First-principles data

HCOOH* → CHOH* + O* step on the (101̄5) facet of Ru precovered with 1.2 DMPD per nm², 1.69 nm² cell, dmpd: 2,4-dimethylpentadienyl by harmonic transition-state theory on r2SCAN+rVV10//rev-vdW-DF2 (remark: the same calculation in rev-vdW-DF2 missed its lab check on clean surfaces' barriers; any barrier to entering the layer is left out) -> log10 of the reactive sticking coefficient at 300 °C, neglecting site blocking by the layer -0.1
decomposition of CH₃OH* into CH₃O* and H* over Ir(111) with MeCp preadsorbed at 1.9 × 10¹⁴ cm⁻², supercell area of 1.61 nm² by harmonic transition-state theory on optB88-vdW//rev-vdW-DF2 (remark: the same calculation in rev-vdW-DF2 missed its lab check on clean surfaces' barriers; any barrier to entering the layer is left out) -> log10 of the reactive sticking coefficient at 300 °C, neglecting site blocking by the layer -3.3
reaction Cu(dmap)2* → Cu(CH3N(CH3)CH2CH(CH2)O)(dmap)* + H* on Al-terminated θ-CuAl2(001) precovered with 16.4 H per nm², 1.83 nm² cell, dmap: 1-dimethylamino-2-propoxide by harmonic transition-state theory on RPBE//rev-vdW-DF2 (remark: the barrier may be far too high, as the path may not begin at the reactant's lowest pose; the surface itself rearranges; the layer rearranges into a higher form than its reference, and a lower one may exist; may include a further rebuilding of the surface; may be too fast, as any rise to the separated fragments isn't counted) -> log10 of the reactive sticking coefficient at 300 °C, neglecting site blocking by the layer -29.7
MoI₄* → MoI₃* + I* on H-precovered, Si-terminated Mo₃Si(110) (14.8 H/nm²), supercell area of 1.35 nm² by harmonic transition-state theory on optB88-vdW//rev-vdW-DF2 (remark: the same calculation in rev-vdW-DF2 missed its lab check on clean surfaces' barriers; the layer rearranges into a higher form than its reference, and a lower one may exist; may be too fast, as any rise to the separated fragments isn't counted) -> log10 of the reactive sticking coefficient at 300 °C, neglecting site blocking by the layer 0.0